DFT results

| crystal | space group | theory | remark | result |
|---|---|---|---|---|
| Yb2InBr5 | I4/mcm | r²SCAN+rVV10 | - | calculated band gap 0.5 eV |
| Mg2ThBr6 | P3m1 | HSE06 | - | calculated band gap 0.7 eV |
| K₃CoO₃Br | P6₃/m, #176 | r²SCAN+U | the magnetic order is undecided | magnetic moment per atom 0.1 Bohr magnetons per atom |
| LiMn₂CuP₂ | P4̄m2, #115 | HSE06 | - | largest atomic magnetic moment 4.14 μ_B; magnetization 0.00 T |
| LaInSe₂ | Amm2, #38 | HSEsol | - | formation energy -1.6 eV atom⁻¹ |
| LuBiO4 | C2/c | PBE | - | formation energy -1.9 eV atom⁻¹ |
| Rb2LiScF6 | Fm-3m | HSE06 | - | calculated band gap 9.4 eV |
| Na₂PbI₄ | Cmmm, #65 | DD-r²SCANH with spin-orbit coupling | - | difference between the lowest direct and fundamental band gaps (E_dir − E_g) in DD-r2SCANH 0.13 eV |